Fe6Mn2Nb4Y (P6/mmm) was studied in r²SCAN (remark: the magnetic order is undecided), where its net spin moment equals 0.00 μB/atom.

Within r2SCAN+rVV10, H3O2P (Cmc21) is found to have a net spin moment of 0.00 μB/atom.